DFT-HSE06 gives Cu (Fm-3m) (remark: not checked against measurements) a ρ₀ × λ, isotropic constant electron mean free path of 6.58 ×10⁻¹⁶ Ω m².